First-principles data

* orthorhombic MgSnN2 in #33: r²SCAN magnetization M 0.0 Bohr magnetons per atom
* tetragonal CdAu2SiO4 in #82: HSE06 magnetization M 0.0 Bohr magnetons per atom
* rhombohedral Sc3Rh4Zn in #166: r²SCAN magnetization M 0.0 Bohr magnetons per atom
* tetragonal Cu15AuP16N32 in #82: r²SCAN magnetization M 0.0 Bohr magnetons per atom